Computed values

Heusler MnFe2Al (1 1 0) [Fm-3m] (4.0 Å film) was studied in PBEsol (remark: not the ground state), where its N(E) within ~0.2 eV of EF equals 1.362 states/eV per atom, its spin polarization near EF equals 10.01 % and its highest spin magnetic moment among all atomic sites equals 1.569 Bohr magnetons.
Within HISS, a (110) surface slab of CaZnIn4 intermetallic (about 13 Å thick (on the ordered crystal's own axes), with Li for the outermost Ca) is found to have a theoretical band gap of 0.0 eV.
Within r2SCAN, Ca2La2InSnGe4 [P2/m] is found to have a V/N of 25 Å³/atom.
A neutral F vacancy defect (VF) in PbBiO2F [P21/m] (30-atom cell, from the pure elements) was studied in optB86b-vdW (remark: doubtful: it includes the strain energy of another functional's geometry), where its formation energy E_f equals 4.8 eV.